First-principles data

aluminum hafnium silicon oxide glass (Al₀.₇₆Hf₀.₁₂Si₀.₁₂O₁.₆₂) | r²SCAN+rVV10 (remark: a learned potential made the glass) | phonon heat capacity C_v(500 K) in the harmonic approximation 0.765 J/(g K) | phonon heat capacity C_v(600 K) in the harmonic approximation 0.806 J/(g K)
an amorphous solid of 57.5% SiO2, 18.3% CaO, 9.9% MgO, 11.0% Na2O, 3.3% Li2O by moles | r²SCAN+rVV10 (remark: a learned potential made the glass) | phonon heat capacity C_v(500 K) in the harmonic approximation 0.995 J/(g K) | phonon heat capacity C_v(600 K) in the harmonic approximation 1.05 J/(g K)
SiCaBON glass (25.4 at.% Si, 7.5 at.% Ca, 4.5 at.% B, 57.6 at.% O and 5 at.% N) | r²SCAN+rVV10 (remark: a learned potential made the glass) | phonon heat capacity C_v(500 K) in the harmonic approximation 0.961 J/(g K) | phonon heat capacity C_v(600 K) in the harmonic approximation 1.02 J/(g K)
silicon phosphorus germanium oxide glass (Si₀.₇₁P₀.₁₈Ge₀.₁₁O₂.₀₉) | r²SCAN+rVV10 (remark: a learned potential made the glass) | phonon heat capacity C_v(500 K) in the harmonic approximation 0.905 J/(g K) | phonon heat capacity C_v(600 K) in the harmonic approximation 0.964 J/(g K)